crystal  symmetry  case  functional  remark  result
orthorhombic LaMg₂Pt  Cmcm  -  PET-OMAD-S (machine-learned potential)  -  formation energy -0.7 eV/atom
monoclinic Nb₂Te₆Zr  C2/m  sheet, 2 layers thick  r2SCAN+D3(BJ)  doubtful: the cells may differ in a second way, such as a distortion that only some of them made, so their differences needn't come from the stated change  average nearest-neighbor distance 2.810 angstrom
cubic CaF₆Zr  -  (001) slab, film thickness 12.8 Å  r2SCAN  -  calculated direct band gap 7.304 eV
tetragonal Ag₄Al₄Cu  I4/mmm  -  r2SCAN  -  ρ 7.076 g/cm3; average nearest-neighbor distance 2.799 angstrom; unit-cell parameter a 8.482 angstrom; unit-cell edge length c 3.934 angstrom; average nearest-neighbor distance around Cu (CN = 12) 2.805 angstrom; average nearest-neighbor distance around Ag (CN = 12) 2.810 angstrom
rhombohedral Ag₇Cu₂  R3̄  -  r2SCAN+rVV10  -  formation energy 0.1 eV/atom
monoclinic Cu₂GePd₆  C2/m  -  HISS  -  calculated VBM–CBM gap 0.0 eV
triclinic ordered AgBTe₀.₂₅S₀.₂₅Se₁.₅  P1  -  r2SCAN  -  ρ 5.993 g/cm3; average nearest-neighbor distance 2.196 angstrom; unit-cell parameter a 5.698 angstrom; unit-cell parameter b 5.968 angstrom; unit-cell edge length c 10.54 angstrom; average nearest-neighbor distance around S (CN = 2) 1.928 angstrom
hexagonal C₂GaGeTa₄  P6̄m2  (112̄0) slab, film thickness 7.9 Å  HSE06  -  calculated VBM–CBM gap 0.0 eV
tetragonal DyGa₄Ti₂  I4/mmm  V(Ti)⁰ defect, supercell size: 28 atoms  PBEsol  doubtful  cell spin magnetic moment 19.08 Bohr magnetons
monoclinic Co₂Fe₅Ni₅  C2/m  -  BEEF-vdW  -  total magnetic moment per atom 1.6 Bohr magnetons per atom
ZnV2O4  P3m1  neutral O vacancy (site 5 of 12), 42-atom cell, from the pure elements  PBEsol  doubtful  formation enthalpy 5.0 eV
cubic In₂OSc₆  Fm3̄m  -  PBEsol  -  Hill-averaged Poisson ratio 0.263; longitudinal sound velocity vl (polycrystalline) 5.439 km s⁻¹; polycrystalline transverse sound velocity 3.085 km s⁻¹; elastic-constant Debye temperature TD 379.8 K
trigonal Si₂Ta  P3₁12  Ru(Si) defect, sublattice concentration 1/18  r2SCAN+SOC  -  density of states N(E) averaged over approximately EF ± 0.4 eV 0.354 states/eV per atom
orthorhombic As₄Y₃Zr  Cmmm  Bi(As) defect (next to 4 Y and 2 Zr), sublattice concentration 1/16  r2SCAN  -  density of states N(E) averaged over approximately EF ± 0.4 eV 0.256 states/eV per atom
orthorhombic CdF₈H₄Sr  F222  -  PBEsol  -  B0 58 GPa
Ti4FeZn  P4/mmm  (110) surface, 6.2 Å film  PBEsol  -  workfunction 4.1 eV
tetragonal Ge₂NiYZn  I4̄m2  La(Y) defect, sublattice concentration 1/5  MACE-MPA-0 (machine-learned potential)  -  energy of substitution -0.2 eV
hexagonal As₂MnY₆  P6̄2m  (101̄0) slab, film thickness 13.5 Å  MACE-MPA-0 (machine-learned potential)  -  surface energy per unit area 0.8 J m-2
orthorhombic KLiO  Cmce  (010) slab, film thickness 9.5 Å  HSE06  -  average nearest-neighbor distance 2.045 angstrom; slab thickness between the outermost nuclei 8.048 angstrom; shortest interatomic distance 1.699 angstrom
Sn4HgSe5  C2/m  -  r2SCAN  -  volume 27 Å^3/atom
orthorhombic Al₅PRu₆  Immm  V(Ru)⁰ defect (next to 7 Al, 1 P and 6 Ru), supercell size: 24 atoms  r2SCAN  -  density of states N(E) averaged over approximately EF ± 0.4 eV 0.474 states/eV per atom
monoclinic Al₂N₈Zn₃Zr₃  Cm  Al(Zr)⁰ defect (site 1 of 2), supercell size: 32 atoms  LDA  -  calculated widest gap in the density of states around EF 1.915 eV; calculated energy gap between occupied and unoccupied states 0.000 eV
Na2MgH4Se2O10  P-1  Pb substituting for Na, 1 in 4  AM05  -  cell spin magnetic moment 1 Bohr magnetons; max. atomic spin moment ms 0.338 Bohr magnetons
hexagonal BaHf₃N₄  P6₃/mmc  P(N) defect (3-fold site), sublattice concentration 1/24  r2SCAN+SOC  doubtful: it includes the strain energy of another functional's geometry  energy of substitution 2.2 eV